Calculated properties

TASK predicts that interstitial H at the interfaces of Si3N4 on both polar surfaces of Al0.25Ga0.75N (1.2 Å into the Al0.25Ga0.75N from interface 1, the metal face, (0001), of Al0.25Ga0.75N against Si3N4, bonded to 1 N at charge +1, bonded to 2 Al + 1 Ga at charge -1) (remark: one site in one model; a metastable level in HSE06; the H stays a proton, with its electrons on the stack's own atoms; the same calculation in HSE06 missed its lab check) has a Fermi level position above the Al0.25Ga0.75N VBM where the stable charge state changes between +1 and 0 of 3.48 eV.

HISS predicts that V_O near the Al2O3/Al0.25Ga0.75N(0001) interface (a-Al2O3 on Ga-face Al0.25Ga0.75N(0001), interface 1, 1.1 Å into the a-Al2O3, 2 Al + 1 Ga neighbours) (remark: one site in one model; a metastable level in HSE06; the same calculation in HSE06 missed its lab check) has a Fermi level position above the Al0.25Ga0.75N VBM where the stable charge state changes between +1 and 0 of 3.25 eV.